Ba2CoB2O6 [C2/m] | PBE+U | magnetic moment 0.00 μB per atom
delta′-dititanium nitride, at 5 GPa | GGA-PBEsol | volumetric strain -2.482 %